Computed values

a-InZnO (In:Zn = 1:3), O atom (bonded to 1 In and 3 Zn; to 1 In and 4 Zn without the defect; 2.57 Å from the defect) at an O vacancy (charge +2; the missing O was bonded to 1 In and 4 Zn; nearest metals Zn at 2.0 Å, Zn at 2.1 Å, Zn at 2.3 Å, In at 2.4 Å and Zn at 3.0 Å) | HSE06 on r2SCAN geometries (remark: such values missed their lab check; a learned potential made the glass; includes a lasting rearrangement of the glass) | quadrupole coupling C_Q of ¹⁷O: -2.92 MHz